Simulation summary

With PBEsol, we obtain for a rhombohedral ordered Ga₀.₅Al₀.₅Sb(112̄0) slab in R3m (8.7 Å thin film) a mean NN distance of 2.648 angstrom, a slab thickness d between the centres of the outermost atoms of 7.180 angstrom and a separation of the closest pair of atoms of 2.629 angstrom.